Ba2TiMnO6 (Fm-3m), Na substituting for Ba, 1 in 8 by WC (remark: not the ground state) -> net spin moment of the cell 11 μB, largest spin moment on one atom 2.338 μB
ScCd3 intermetallic (#194), (0001) slab, slab thickness = 4.8 Å by DFT (r2SCAN) -> work function 4.06 eV
ordered MoS1.5Se0.5 (#8), nanosheet, layer count 4 by DFT (LDA) (remark: doubtful) -> electron affinity 5.60 eV
LuCoMnSi2 (I-4m2) by DFT (PBE) -> calculated band gap 0.00 eV
calcium indium nitride Ca2InN (#63), (001) slab, slab thickness = 7.5 Å by DFT (PBE) -> surface energy 0.59 J/m2
Cd2Hg2ZnS5 (Imm2) by DFT (PBEsol) -> transverse speed of sound in a polycrystal 1.786 km/s, elastic Debye temperature 208.1 K
hafnium tantalum telluride HfTaTe4 (#10) by rev-vdW-DF2 -> density of states within about 0.2 eV of the Fermi level 0.503 states/eV per atom
Ag3W intermetallic (#225) by vdW-DF-cx (remark: doubtful: the cell and its end members may not have kept one structure) -> energy of mixing from W and Ag in the Im-3m structure 820.3 meV/atom